Computed values

beta-CuGaO2 was studied in DFT (r2SCAN), where its largest longitudinal e equals 1.36 C/m², its size of hydrostatic d equals 24.3 pC/N, its largest thickness coupling k2 equals 14.7 %, its largest clamped film e31f equals 1.05 C/m² and its largest harvesting figure equals 7.8 GPa.